crystal	symmetry	case	theory	result
LaMg$_4$Si$_3$	P4/mmm, No. 123	-	PBEsol	density of states within about 0.4 eV of the Fermi level 0.317 states/eV per atom
lithium metagermanate (110) surface	Cmc2$_1$, No. 36	14.3 Å film	RPBE	electron affinity 2.1 eV